Computed values

Zn on Ga's site next to a vacancy of O in InGaZnO4 [P2/m] (Ga and Zn ordered in rows, charge -1, on the O site with 2 Ga at 1.88 to 2.15 Å and 2 Zn at 1.97 Å, atom: Ga with 5 O at 1.86 to 2.20 Å, 3.3 Å from the defect) was studied in HSE06 ΔSCF on r²SCAN geometries (remark: such values missed their lab check, which had only other elements), where its ΔEB(Ga 2p) relative to the perfect crystal equals -0.51 eV.